Calculations on Pd$_3$Ni$_7$ (C2/m, no. 12) with GGA-PBEsol yield a net magnetic moment of 0.6 μB/atom.
Calculations on MnFe$_8$Pd$_2$Ni (Pmm2, no. 25) (-1.2% [001] uniaxial strain) with HSE yield a net magnetic moment of 2.5 μB/atom.
With MS-B86bl, we obtain for TiIrCo$_4$ (F$\bar{4}$3m, no. 216) (+2.4% [001] uniaxial strain) (remark: doubtful) a net magnetic moment of 1.0 μB/atom.
With GGA-PBEsol, we obtain for FeIr$_3$ (Pm$\bar{3}$m, no. 221) (+0.8% [001] uniaxial strain) a net magnetic moment of 0.0 μB/atom.
With HSE, we obtain for Co$_9$AgSn$_2$ (P$\bar{3}$m1, no. 164) a net magnetic moment of 1.4 μB/atom.
Calculations on CrAlF6 (P4/mmm) (spins parallel) with GGA-PBEsol yield a net magnetic moment of 0.4 μB/atom.
With LDA, we obtain for AlB2-type CrB2 (P6/mmm) (-1% uniaxial strain along [0001]) a net magnetic moment of 0.0 μB/atom.
With r²SCAN, we obtain for Sc$_4$CoZnAlGa (R3m, no. 160) a net magnetic moment of 0.1 μB/atom.
With HSE, we obtain for Cr$_3$Ge (Fm$\bar{3}$m, no. 225) ((111) plane strained biaxially by +0.5%) a net magnetic moment of 0.5 μB/atom.
With optPBE-vdW, we obtain for Ce$_2$PtRh$_5$B$_2$ (I4/mmm, no. 139) a net magnetic moment of 0.1 μB/atom.
Calculations on CrMoSi$_3$C$_5$ (R3m, no. 160) with GGA-PBEsol yield a net magnetic moment of 0.2 μB/atom.
Calculations on CoRh$_4$ (I4/m, no. 87) (same cell size and shape as IrRh$_4$) with GGA-PBEsol yield a net magnetic moment of 0.4 μB/atom.
Calculations on CoFe$_2$Zn (P4mm, no. 99) with MVS yield a net magnetic moment of 1.8 μB/atom.
With GGA-PBEsol, we obtain for TlFe7N2 (P4/mmm) a net magnetic moment of 1.2 μB/atom.
Calculations on La$_2$NiS$_4$ (Fmmm, no. 69) with r2SCAN+rVV10 yield a net magnetic moment of 0.0 μB/atom.
Calculations on MnAu$_6$Ag$_2$ (C2/m, no. 12) ((100) plane strained biaxially by -2.4%) with MGGAC yield a net magnetic moment of 0.5 μB/atom.
With LDA (VWN), we obtain for Ta$_2$MnAu$_9$ (P4/mmm, no. 123) a net magnetic moment of 0.4 μB/atom.
With HSE, we obtain for HoPo (I4/mmm, no. 139) ((001) plane strained biaxially by +3%) (remark: doubtful: the cells may be in different spin or electronic states, so their differences needn't come from the stated change) a net magnetic moment of 0.0 μB/atom.
Calculations on DyInCu$_3$Au (R3m, no. 160) with GGA-PBEsol yield a net magnetic moment of 0.8 μB/atom.
With GGA-PBEsol, we obtain for CrMn$_2$Co (Fm$\bar{3}$m, no. 225) ((110) plane strained biaxially by +2.4%) (remark: doubtful) a net magnetic moment of 1.2 μB/atom.
Calculations on MnZn (P4/mmm, no. 123) with WC yield a net magnetic moment of 1.6 μB/atom.
With HSE, we obtain for Sr$_2$IrInO$_6$ (C2/m, no. 12) ((001) plane strained biaxially by +0.75%) a net magnetic moment of 0.2 μB/atom.
Calculations on Ca$_2$RuIrO$_6$ (C2/m, no. 12) with WC yield a net magnetic moment of 0.2 μB/atom.
Calculations on NdMnOTe$_2$ (C2/m, no. 12) with GGA-PBEsol yield a net magnetic moment of 1.4 μB/atom.
Calculations on IrPt$_4$Ni$_3$ (I4/mmm, no. 139) with BEEF-vdW yield a net magnetic moment of 0.4 μB/atom.
With AM05, we obtain for TiCr$_2$AlC$_2$ (P6$_3$/mmc, no. 194) a net magnetic moment of 0.2 μB/atom.
With OFR2, we obtain for Co$_3$Al$_2$ (P4/mmm, no. 123) a net magnetic moment of 0.4 μB/atom.
Calculations on Fe$_3$CoMnNi (P4mm, no. 99) with PBEsol+SOC yield a net magnetic moment of 1.8 μB/atom.
Calculations on cubic double perovskite Sr$_2$CrTaO$_6$ (spins antiparallel between neighbouring (001) planes) with r2SCAN0 yield a net magnetic moment of 0.0 μB/atom.
Calculations on Co$_3$Ga (Fm$\bar{3}$m, no. 225) with vdW-DF-cx yield a net magnetic moment of 1.0 μB/atom.
Calculations on Fe$_5$Si (P$\bar{6}$2m, no. 189) ((0001) plane strained biaxially by +0.5%) with r²SCAN yield a net magnetic moment of 2.2 μB/atom.
Calculations on Pd2CrTe4 (C2/m) (spins 90° spiral) with GGA-PBEsol (remark: doubtful) yield a net magnetic moment of 0.0 μB/atom.